We ran r²SCAN+rVV10 on a C atom (in C5H7O2; bonded to H and 2 C) of reacted acetylacetone (enol) (split into C5H7O2 (on Hf) and H (on O)) on hydroxylated m-HfO2(-111) termination (per nm²: 2.3 terminal OH, 2.3 μ-OH, 2.3 H2O) (adsorbed at a surface density of 0.76 × 10¹⁴ per cm²) (remark: other products may be lower) and found that its C-H bond distance is 1.08 angstrom, its lower end of the C–C bond-length range is 1.40 angstrom, its maximum C–C bond length is 1.41 angstrom and its vertical position with respect to the top non-H surface atom prior to adsorption is 2.4 angstrom.
When a C atom (bonded to 3 H and Si; one of 3 alike) of intact adsorbed SiMe3(OMe) on pristine (101) facet of anatase TiO2 (adsorbed at a surface density of 0.86 × 10¹⁴ per cm²) is calculated with r²SCAN+rVV10, the C-H bond distance is 1.09 angstrom, the C-Si bond distance is 1.87 angstrom and the vertical position with respect to the top non-H surface atom prior to adsorption is 3.9 angstrom.
We ran r²SCAN+rVV10 on a C atom (bonded to 3 H and C; one of 4 alike) of intact adsorbed Hf(NEtMe)4 on OH- and H-passivated Si(100)-2×1 (one of each per dimer, OH lining one side of the row and H the other) (adsorbed at a surface density of 0.42 × 10¹⁴ per cm²) (remark: the surface is metastable, as it has a lower form; at best metastable, as a reacted form is lower) and found that its C-H bond distance is 1.09 angstrom, its internuclear distance of the carbon-carbon bond is 1.53 angstrom and its vertical position with respect to the top non-H surface atom prior to adsorption is 5.1 angstrom.
We ran r²SCAN+rVV10 on a C atom (in C2H6N; bonded to 3 H and N; one of 2 alike) of the adsorbed product of the step Ti(NMe2)4 → Ti(NMe2)3* + NMe2* on adsorbate-free Pt(111) (adsorbed at a surface density of 0.94 × 10¹⁴ per cm²) (remark: the program warned about the relaxation's electronic state; the product may have lower forms) and found that its C-H bond distance is 1.10 angstrom, its C-N bond distance is 1.47 angstrom and its vertical position with respect to the top non-H surface atom prior to adsorption is 2.7 angstrom.